Formula, Case, Theory, Remark, Indium 3d5/2 core-electron binding energy shift (ΔCEBE) from the same level in the substrate [eV]
hydroxyl-terminated bixbyite In2O3(111) with 3.4 bridging OH groups per square nanometer, "surface In atom (bonded to 5 O, and to O of the adsorbate; 1.2 Å below the adsorbate-free surface's top heavy atom; In-O 2.10 to 2.34 Å, In-adsorbate O 2.33 Å) beside intact adsorbed HCOOH, coverage 0.56 per nm²", HSE06 ΔSCF on r2SCAN+rVV10 geometries, "at best metastable, as a reacted form is lower", 0.15